Calculated properties

crystal  system  theory  remark  ΔE above the lowest-energy configuration found for the same film [meV per cation]
a free-standing (011) film of 8 cation layers cut from polar orthorhombic (Pca21) HfO2  polar axis c, with 1 NH3 taken up on each face per 37 Å² cell  r2SCAN+rVV10  not checked against measurements; includes the effect of the field from its faces' net charge; it may have no barrier to the lower form; only metastable  56
unsupported 6-cation-layer Hf0.5Zr0.5O2 (110) slab cleaved from the tetragonal P42/nmc phase  indices based on a 3.6 × 3.6 × 5.2 Å unit cell, layered Hf/Zr ordering, 1 adsorbed NH3 per face, 26 Å² surface cell  r2SCAN+rVV10  not checked against measurements; it may have no barrier to the lower form; only metastable  183